First-principles data

When a Sn-for-Cu substitution in CuPt7 in Fm-3m, no. 225 (on 1 of 4 sublattice sites) is calculated with HISS (remark: doubtful), the density of states within about 0.4 eV of the Fermi level is 0.750 states/eV per atom. When Co3Pt2Ni3 in Pmmm is calculated with r2SCAN meta-GGA, the volume is 12.0 Å³ per atom. We ran DFT (PBEsol) on a neutral Se vacancy (next to 1 In) in LaInOSe2 in Aem2 (30-atom cell, from the pure elements) and found that its formation energy is 1.37 eV. When a Mg-for-Sc substitution (site 2 of 4) in ordered Sc0.5In0.125Al0.375N in R3m, no. 160 (with 8.33% magnesium) is calculated with HSE06 hybrid DFT, the computed widest gap near the Fermi level is 1.651 eV and the computed gap between filled and empty levels is 0.000 eV. We ran PET-MAD-S 1.6 (machine-learned potential) on Al2PBi in I-42d and found that its shear modulus (Hill average) is 33.62 GPa, its Young's modulus (Hill average) is 84.94 GPa, its elastic constant C11 is 91.06 GPa, its elastic constant C12 is 44.34 GPa, its elastic constant C13 is 44.65 GPa and its elastic constant C33 is 88.21 GPa. We ran HSE12+SOC on ordered In0.8Ga0.2As0.6Sb0.4 (11-20) in R3m, no. 160 (slab thickness = 8.7 Å) and found that its computed smallest direct gap is 1.449 eV. We ran WC on GaLuY6O in F-43m, no. 216 and found that its density of states within about 0.4 eV of the Fermi level is 1.056 states/eV per atom. When Ga2GeO5 (010) in Cmcm, no. 63 (slab thickness = 9.8 Å) is calculated with HISS, the computed band gap is 5.09 eV. When Rb2P2MnS6 (010) in P21/c, no. 14 (slab thickness = 18.3 Å) is calculated with DFT (PBEsol), the computed band gap is 0.88 eV. We ran HSE06 hybrid DFT on an Au-for-Cu substitution (site 2 of 2) in ZnCu3 in I4/mmm, no. 139 (on 1 of 24 sublattice sites) and found that its substitution energy is -0.22 eV. When the (110) surface of NbIrCuAl in F-43m (8.7 Å film) is calculated with DFT (PBEsol), the work function is 4.55 eV. When the (001) surface of NaAsS2 in C2/c (8.2 Å film) is calculated with HSE06 hybrid DFT, the mean distance to the nearest neighbour is 2.390 Å, the distance between the film's outermost nuclei is 5.838 Å and the shortest distance between two atoms is 2.172 Å. We ran SCAN+rVV10 on a (110)-oriented film of CaBa2TeO6 (film thickness ~12 Å) and found that its ionization energy is 5.66 eV. When Rh4Ru (001) in I4/m, no. 87 (slab thickness = 3.8 Å) is calculated with SevenNet-0 (machine-learned potential), the surface energy is 1.73 J/m². When BeSrAsH (11-20) in P3m1, no. 156 (slab thickness = 9.9 Å) is calculated with r2SCAN+D3(BJ), the electron affinity is 2.71 eV. When GaFe6Si in P4/mmm, no. 123 is calculated with DFT-LDA, the density of states within about 0.4 eV of the Fermi level is 0.996 states/eV per atom, the spin polarisation near the Fermi level is -2.76 % and the largest spin moment on one atom is 2.508 μB. We ran r2SCAN+rVV10 on Ir2YO6 in P-31m and found that its largest spin moment on one atom is 0.746 μB. We ran DFT (PBEsol) on Pd4Cu in Fmmm and found that its volume is 13.9 Å³ per atom. We ran optB88-vdW on As substituting for Si (6-fold site) in TaMoSi in P-62m (1 in 9) and found that its density of states within about 0.4 eV of the Fermi level is 0.341 states/eV per atom. When Si substituting for P in LaPS in Pnma (6.25% Si) is calculated with DFT (PBEsol), the net spin moment of the cell is 1 μB and the largest spin moment on one atom is 0.152 μB. When Bi2CaO4 (010) in Fdd2, no. 43 (slab thickness = 14.9 Å) is calculated with DFT-LDA, the ionization energy is 5.03 eV. When a P-for-Se substitution in ordered MoS0.5Se0.5Te in P1, no. 1 (on 1 of 6 sublattice sites) is calculated with rVV10 (remark: doubtful), the net spin moment of the cell is 0.407 μB and the largest spin moment on one atom is 0.037 μB. When a Co-for-vanadium substitution in Cr3Si-type PtV3 (on 1 of 24 sublattice sites) is calculated with HSEsol, the density of states within about 0.4 eV of the Fermi level is 0.755 states/eV per atom. We ran r2SCAN meta-GGA on Se substituting for S (site 1 of 3) in Cu2CdSiS4 in Pmn21 (1 in 16) and found that its lattice constant a is 7.628 Å, its lattice constant b is 6.480 Å, its lattice constant c is 6.252 Å, its mean distance from the doped site to its 4 nearest neighbours is 2.445 Å and its change in volume per atom is 1.067 %. We ran DFT (PBEsol) on SnAlMn4C2 (11-20) in P-6m2, no. 187 (slab thickness = 7.3 Å) (remark: not the ground state) and found that its magnetic moment is 0.98 μB per atom. Experimentally, ZnP2 (tetragonal, P41212) has a formation enthalpy of -101.7 kJ/mol (298 K). We ran PET-MAD-S 1.6 (machine-learned potential) on ZnP2 in Pna21 and found that its formation energy is -0.34 eV per atom. We ran DFT (PBEsol) on Mo2As2P in Cm, no. 8 and found that its volume is 16.3 Å³ per atom. We ran HLE17 on CuNaC2 in P4/mmm, no. 123 and found that its electron effective mass is 0.49 electron masses. We ran r2SCAN meta-GGA on the (110) surface of V2MoFe in Fm-3m (4.1 Å film) and found that its mean distance to the nearest neighbour is 2.339 Å, its distance between the film's outermost nuclei is 2.165 Å and its shortest distance between two atoms is 2.299 Å. We ran r2SCAN meta-GGA on ordered Mg0.25Cd0.75Te0.25Se0.75 in R3m, no. 160 and found that its formation energy is -0.86 eV per atom. When a Hf-for-Ti substitution (13-fold site) in CuMnTi4 in P4/mmm, no. 123 (on 1 of 16 sublattice sites) is calculated with HSE06 hybrid DFT, the density of states within about 0.4 eV of the Fermi level is 0.730 states/eV per atom. When Mg substituting for In in LaAuZn2In in I-4m2 (1 in 5) is calculated with r2SCAN meta-GGA, the substitution energy is 0.37 eV.